DFT results

When a neutral vacancy on the oxygen sublattice (V_O) in t-hafnium dioxide (24-atom cell, Hf-rich growth conditions) is calculated with PET-OMat-S (machine-learned potential), the formation energy is 0.94 eV.
We ran DFT (PBE) on a (010)-oriented HfSnO4 surface (Cmmm) (10.4 Å thick film) and found that its electron affinity is 5.72 eV.